Crystal  Symmetry  System  Method  Strain component in the direction normal to (0001) [%]
BiSnPS6  R3  -1.5% equibiaxial strain in (0001)  r2SCAN+D3(BJ)  2.002
Ga4P2AsSb  P3m1  -1.5% biaxial strain in the (0001) plane  r2SCAN  0.503
ordered NaTaSe1.5S0.5  P3m1  -1% equibiaxial strain in (0001)  HSE06  0.567
TiRhCoGe  R3m  +0.8% equibiaxial strain in (0001)  PBEsol  -0.652
Al4SiC4  P63mc  -3% biaxial strain in the (0001) plane  HSE06  0.847
Hf2Zr2Al3  P6/mmm  -1% equibiaxial strain in (0001)  r2SCAN  0.554
Tl4MnSnF12  R-3m  +1% equibiaxial strain in (0001)  r2SCAN  -1.167
Ni3InSnS2  R-3m  +1.5% equibiaxial strain in (0001)  r2SCAN  -0.956
EuPd5  P6/mmm  +1% equibiaxial strain in (0001)  PBEsol  -0.791
In2Al4P3Sb3  P3m1  -3% equibiaxial strain in (0001)  r2SCAN  1.562
ordered HfSe1.75Te0.25  P3m1  -3% equibiaxial strain in (0001)  r2SCAN+D3(BJ)  1.304
CuH  P63mc  +2.4% equibiaxial strain in (0001)  PBEsol  -3.163
Hg2ZnSb2  P3m1  +1% equibiaxial strain in (0001)  r2SCAN  -0.882
KAg3CdC6N6  P312  +0.5% biaxial strain in the (0001) plane  r2SCAN  -0.300
Ga2Al5Sb7  R3m  +2% biaxial strain in the (0001) plane  r2SCAN  -0.953
K2CdSnI6  R3  +1% equibiaxial strain in (0001)  HSE06  -1.342